Simulation summary

aluminum (110) surface, bare before adsorption, with 8.9 × 10¹⁴ S atoms/cm² adsorbed, surface unit cell of 0.90 nm² by r2SCAN+rVV10 (remark: a rebuilt layer, which a real surface needn't reach; from a provisional projection) → mean ICOHP per S-Al bond, added S with 3 Al neighbors -4.53 eV, mean sulfur–aluminum bond order (ICOBI) for added sulfur bound to 3 Al 0.66